Computed values

| formula | space group | case | functional | remark | result |
|---|---|---|---|---|---|
| LaYSi2 | Amm2 | - | HISS+SOC | - | density of states N(E) averaged over approximately EF ± 0.4 eV 0.518 states/eV per atom; LaSi–YSi mixing energy (Cmcm endmembers as reference) 38.54 meV/atom |
| BaIn₄Sb₂ | C2/m | (010) surface, 7.6 Å film | PET-MAD-S 1.6 (machine-learned potential) | - | specific surface energy 0.39 J/m^2 |
| Ta₄Mo₃ | C2/m | (100) surface, 15.2 Å film | optB86b-vdW | - | WF 4.29 eV |
| K₂PuCl₆ | C2/m | (110) surface, 11.7 Å film | PBEsol | doubtful: the cells may differ in a second way, such as a distortion that only some of them made, so their differences needn't come from the stated change | E_vac − E_VBM 5.94 eV |
| Cs₂MnSnTe₄ | P1̄ | Bi-on-Mn substitution, 1 in 4 | PBE0 | doubtful: the moment doesn't fit the electron count, so bands are partly filled on this k-mesh | calculated width of the largest electronic gap close to EF 1.375 eV; calculated E_LUMO − E_HOMO 0.000 eV; net spin magnetisation per cell 15 μB; largest single-site spin moment (m_max) 4.480 μB |
| ScHfPt | Pnma | Fe-on-Pt substitution, 1 in 8 | HSE06 | - | substitution energy 4.34 eV |
| In₅PAsSb₃ | Imm2 | (010) surface, 8.9 Å film | PBEsol | - | E_vac − E_VBM 4.62 eV |
| Mn₂ReCdGe₂ | Cccm | - | optB86b-vdW | doubtful: it includes the strain energy of another functional's geometry | ΔEf 0.23 eV atom⁻¹ |
| SnGeSSe₃ | P3m1 | neutral S on the Sn site (next to 3 S and 3 Se), 36-atom cell | HSE06+D3(BJ) | - | calculated width of the largest electronic gap close to EF 0.728 eV; calculated E_LUMO − E_HOMO 0.728 eV |
| Cd₂HgS₂Te | Imm2 | neutral Cd vacancy defect, 30-atom cell, from the pure elements | PBEsol+D3(BJ) | doubtful: it includes the strain energy of another functional's geometry | ΔEf 3.17 eV |
| TiAu₂Sn | P4/mmm | neutral Au vacancy defect, 32-atom cell, from the pure elements | AM05 | doubtful: it includes the strain energy of another functional's geometry | ΔEf 1.37 eV |
| In₃GaAl₂P₆ | Pm | neutral P on the Al site (site 1 of 2), 24-atom cell | HSE06 | - | calculated width of the largest electronic gap close to EF 0.423 eV; calculated E_LUMO − E_HOMO 0.275 eV |
| V₃Mn₂Co | P4/mmm | (110) surface, 4.0 Å film | r²SCAN | doubtful | calculated band gap Eg 0.00 eV |
| FeCo3Ga2 | P4/mmm | (110) surface, 8.0 Å film | SCAN+rVV10 | - | net magnetic moment μ 1.12 Bohr magnetons per atom |
| ScTi₃ | Cmcm | (001) surface, 4.7 Å film | r²SCAN | - | specific surface energy 1.70 J/m^2 |
| MgLuAlO₄ | R3m | - | BEEF-vdW | - | orientationally averaged effective hole mass (harmonic average) 2.114 m_0 |
| α-USi₂ | - | (100) surface, 3.8 Å film | BEEF-vdW | - | specific surface energy 1.88 J/m^2 |
| Nb₆AlSn | Pm3̄ | - | PBEsol | - | ΔEf -0.20 eV atom⁻¹ |
| SnSi2Ge3 | P-4m2 | Bi substituting for Ge (site 2 of 4), 1 in 12 | SevenNet-l3i5 (machine-learned potential) | - | substitution energy 1.19 eV |
| bcc V | - | substitutional Mg atom, 1 in 32 | r²SCAN | - | substitution energy 1.43 eV |
| RhCu₂In | P4/mmm | - | HSE06 | - | density of states N(E) averaged over approximately EF ± 0.4 eV 0.197 states/eV per atom |
| ZrPd₂Si₂ | Cmc2₁ | - | HSE06 | doubtful: it includes the strain energy of another functional's geometry | ΔEf -0.92 eV atom⁻¹ |
| In₇AsSb₆ | R3m | - | v2-sregTM | - | density of states N(E) averaged over approximately EF ± 0.4 eV 0.066 states/eV per atom |
| NaAg₂TlSe₂ | P3̄m1 | - | SevenNet-0 (machine-learned potential) | - | bulk elastic modulus 28 GPa |